a-Si3N4 whose surface holds 4.3 F and 4.3 NH per nm², C atom (in CO; bonded to O, and to N and Si of the surface) of reacted CO (inserted into a surface Si-N bond), adsorbate coverage of 0.86 per nm² by r2SCAN+rVV10 (remark: one small patch, and a learned potential made the glass; the surface is metastable, as it has a lower form; other products may be lower) → C-O bond distance 1.22 angstrom, adsorbate–substrate bond distance d(C–N) 1.38 angstrom, adsorbate–substrate bond distance d(C–Si) 1.90 angstrom, vertical offset Δz from the highest non-H atom of the pre-adsorption surface -0.3 angstrom